Calculated properties

MnPdP (No. 59), moments aligned in the same direction; LDA+SOC; calculated Eg: 0.0 eV